LaNbO8ScTa (space group I-4) by rSCAN (remark: doubtful: the cell and its end members may not have kept one structure) => enthalpy of mixing ΔH_mix from the I-4 end members LaScTa2O8 and LaScNb2O8 -1.223 meV/atom